Calculated properties

Within N12, BaSrN6Cl2 (Pm) is found to have an energy of formation of -0.83 eV/atom.
Cs₂Pd₂CoS₄ (Fmmm) was studied in GGA-PBEsol, where its net moment equals 0.11 μB/atom.